Calculated properties

[SevenNet-l3i5 (machine-learned potential)] Zn₂Mg₅O₇ in R3̄m: bulk modulus B_0 = 150 GPa
[PBEsol] Ir3NiSi8 in Pmmm: cell volume per atom = 14.7 A^3/atom
[LDA] GeSc₄Te₇ in P3̄m1: theoretical minimum direct band gap = 0.969 eV
[PET-MAD-S 1.6 (machine-learned potential)] Ir4GeSi in P-6m2, at 2.5 GPa: cell volume per atom = 13.9 A^3/atom
[revTPSS] ReMoS₂Se₂ in P6̄m2: DOS within ~0.2 eV of E_F = 0.397 states/eV per atom
[PBEsol] Ti₃Sr₂BaO₉ in Cmmm, under biaxial strain of +2% in the (001) plane: cell volume per atom = 12.5 A^3/atom
[r2SCAN] NbHfSi₂ in Immm: E_form = -0.42 eV/atom
[LAK] Al₈Ni₇Co in Pmmm, under biaxial strain of +1% in the (001) plane: magnetic moment per atom = 0.09 μ_B/atom
[HSE03] Mg2TiSiO6 in Cm, on the lattice of Mg2SiGeO6: theoretical band-gap energy = 4.95 eV
[PBEsol] AlTi₂Hf₂N₃ in P3̄m1, under biaxial strain of +1.5% in the (0001) plane: cell volume per atom = 12.5 A^3/atom
[WC] hexagonal boron nitride, at 1.5 GPa: theoretical band-gap energy = 3.30 eV; vs expt.: BN (hexagonal, P63/mmc) at ambient pressure: band gap 6.4 eV (approximate)
[GW (G0W0 from PBE)] ordered Sc₀.₅Al₀.₅N in P4/mmm, -2% uniaxial strain parallel to [100]: theoretical minimum direct band gap = 1.553 eV
[PET-MAD-S 1.6+D3(BJ) (machine-learned potential)] Ga₂AlIn₃S₃Se₃ in Cm: Hill-averaged shear modulus G_H = 19.11 GPa, Hill-averaged Young's modulus = 48.06 GPa, ν_H = 0.258
[GW (G0W0 from PBE)] rock-salt rubidium chloride in Fm3̄m: theoretical band-gap energy = 7.85 eV; vs expt.: band gap 8.2 eV (NaCl type)
[EAM (force field)] Fe4PtNi3 in C2/m: Hill-averaged shear modulus G_H = 45.50 GPa, Hill-averaged Young's modulus = 124.3 GPa
[SevenNet-l3i5 (machine-learned potential)] Ta4GeAlC2 in P-6m2 (remark: without LO-TO splitting): highest-frequency Γ mode without LO–TO splitting = 577 cm⁻¹
[rev-vdW-DF2] AlGa₃N₃Sb in P3m1, under biaxial strain of +1% in the (0001) plane (remark: doubtful): DOS within ~0.2 eV of E_F = 0.123 states/eV per atom
[PBE+D3(BJ)] HfSeS in P3̄m1 (remark: doubtful: the gap is so narrow that the bands may be crossed or inverted): theoretical band-gap energy = 0.11 eV
[MACE-MPA-0 (machine-learned potential)] Heusler Ga₂IrLi: lowest q = 0 optical phonon frequency ν_opt (minus sign if imaginary) = 115.3 cm⁻¹
[optB88-vdW] Sn₂CGe in Pm, at 6 GPa: cell volume per atom = 19.2 A^3/atom
[PET-MAD-S 1.6+D3(BJ) (machine-learned potential)] AlBNAs in P6̄m2 (remark: doubtful: it relaxed to a cell whose proportions differ from the given one's by over 8%; without LO-TO splitting): highest-frequency Γ mode without LO–TO splitting = 951 cm⁻¹
[r2SCAN+rVV10] P₂OSe₂ in P4/nmm (remark: doubtful): DOS within ~0.2 eV of E_F = 0.059 states/eV per atom
[vdW-DF-C09] MgSnO₂ in Imma, +3% biaxial strain parallel to (001), zero out-of-plane strain: ΔE vs. the undeformed cell = 19.04 meV atom⁻¹, half-trace of the in-plane stress tensor (compression negative) = 5.940 GPa
[PBEsol] WS2 in P21/c: DOS within ~0.4 eV of E_F = 0.258 states/eV per atom